Crystal; Space group; System; Method; Remark; Result
L12 Al3Ti; Pm-3m; Ti-site Bi, 1 in 8; PET-OMat-S (machine-learned potential); -; substitutional energy 4.1 eV
Co2NiPd2Si10; Immm; -; WC; doubtful: it includes the strain energy of another functional's geometry; Co2Ni3Si10–Co2Pd3Si10 mixing energy (Immm endmembers as reference) 6.095 meV per atom
HfN5NbZr3(110) surface; I4mm; 4.5 Å film; PBEsol; -; γ_surf 1.6 J/m^2
InN8Sc3Y4; Imm2; Y-site Sr (site 2 of 4), 1 in 8; r2SCAN; doubtful; "total spin moment per cell 0.038 μ_B; max. atomic spin moment m_s 0.079 μ_B"
BiScTe3Y3; Amm2; -; LAK; doubtful: it includes the strain energy of another functional's geometry; Sc4BiTe3–Y4BiTe3 mixing energy (Cmmm endmembers as reference) 6.094 meV per atom
Rh2NiSn; Fm-3m; -; TASK; -; "density of electronic states g(E) within roughly 0.4 eV on either side of the Fermi level 0.917 states/eV per atom; spin polarisation near the Fermi level -71.12 %; max. atomic spin moment m_s 0.898 μ_B"
NiSiW; -; (001)-oriented film, about 10 Å thick (on the ordered crystal's own axes), with Co for the outermost W; LDA; -; net spin moment 0.0 Bohr magnetons per atom
Al5RhY; P4/mmm; -; LDA; -; "density of electronic states g(E) within roughly 0.4 eV on either side of the Fermi level 0.276 states/eV per atom; isotropic shear modulus μ (Hill approximation) 69.31 GPa; Young's modulus E in the Hill approximation 170.6 GPa; second-order elastic constant C11 201.8 GPa; second-order elastic constant C12 50.48 GPa; second-order elastic constant C13 58.88 GPa"
Ag4In8La; C2/m; Ag-site Pt (site 2 of 2), 25% Pt; BEEF-vdW; -; density of electronic states g(E) within roughly 0.4 eV on either side of the Fermi level 0.364 states/eV per atom
HfS4Sn; P2_1/m; nanosheet, 1 layer; HSE12; -; calculated VBM–CBM gap 2.5 eV
Ta2TiSi3C6; P3m1; B substituting for C (site 5 of 6), 1 in 18; r²SCAN+D3(BJ)-ATM; -; density of electronic states g(E) within roughly 0.4 eV on either side of the Fermi level 0.288 states/eV per atom
MnNa2Se4Sn; I-4; -; r2SCAN; -; "unit-cell parameter a 6.768 Å; length of lattice vector c 10.19 Å"
C2Nb4PZn; P-6m2; neutral Nb-on-Zn antisite defect, 32-atom cell, from the pure elements; PBEsol; -; E_form 1.1 eV
Ag2BaGe2; -; (100)-oriented film, about 9 Å thick; r2SCAN; -; calculated VBM–CBM gap 0.0 eV
Y5AuSe4; I4/m; Zr substituting for Y (next to 2 Au and 4 Se), 1 in 20; SevenNet-0 (machine-learned potential); -; substitutional energy 1.2 eV
TaWSSe3; Cm; -; r²SCAN+D3(BJ); -; density of electronic states g(E) within roughly 0.4 eV on either side of the Fermi level 0.324 states/eV per atom
Al3As4In2P; R3m; neutral As vacancy defect (next to 4 In), 40-atom cell; HSE06; doubtful; "total spin moment per cell 0.500 μ_B; max. atomic spin moment m_s 0.059 μ_B"
AsC2Hf4Te; P-6m2; -; PBEsol; -; density of electronic states g(E) within roughly 0.4 eV on either side of the Fermi level 0.330 states/eV per atom
AlPd2SbZr2(110) surface; I-42d; 11.0 Å film; PBEsol; -; E_vac − E_F 3.9 eV
Heusler MgNi2Sb(110) surface; -; 10.8 Å film; HSE06; -; calculated VBM–CBM gap 0.0 eV
anticotunnite Mg2Si; -; -; optPBE-vdW; -; density of electronic states g(E) within roughly 0.4 eV on either side of the Fermi level 0.213 states/eV per atom
Ni4P2Zr; P4_2/mnm; Zr-site Nb, 1 in 4; LDA; doubtful: the average over energy may be far from the value at the Fermi level itself, and can even change the other way; density of electronic states g(E) within roughly 0.4 eV on either side of the Fermi level 0.708 states/eV per atom
AuGaSc; P6_3/mmc; neutral Ga-on-Sc antisite defect, 36-atom cell; PBEsol; -; density of electronic states g(E) within roughly 0.4 eV on either side of the Fermi level 0.561 states/eV per atom
Nb4VN5; P-6m2; O substituting for N (site 2 of 3), 1 in 20; optB88-vdW; -; density of electronic states g(E) within roughly 0.4 eV on either side of the Fermi level 0.128 states/eV per atom
S2SeZn3(11-20) surface; P3m1; 5.8 Å film; PBEsol+D3(BJ); -; ionization potential 5.9 eV
Mn3NbTi2; P4/mmm; -; r²SCAN+rVV10; doubtful; "density of electronic states g(E) within roughly 0.4 eV on either side of the Fermi level 0.691 states/eV per atom; spin polarisation near the Fermi level -48.61 %; max. atomic spin moment m_s 2.783 μ_B"
S5SeSn2V; Cm; nanosheet, 2 layers; vdW-DF; -; net spin moment 0.1 Bohr magnetons per atom
Au3RbSi; R3m; -; SevenNet-0 (machine-learned potential); -; "second-order elastic constant C11 82.91 GPa; second-order elastic constant C12 56.83 GPa; second-order elastic constant C13 40.03 GPa; second-order elastic constant C33 58.75 GPa; second-order elastic constant C44 -2.30 GPa"
CCr2N3Ti2; R-3m; -; PBEsol; -; "v_t (polycrystal) 5.243 km/s; Debye temperature from elastic wave velocities 839.5 K"
Pt3V(0001) surface; P6_3/mmc; 6.7 Å film; CHGNet 0.3.0 (machine-learned potential); -; γ_surf 0.9 J/m^2
MgVO3; Cmcm; -; TM; -; max. atomic spin moment m_s 0.986 μ_B
Na2CN2; C2/m; (010) surface, 4.9 Å film; r2SCAN; -; γ_surf 0.4 J/m^2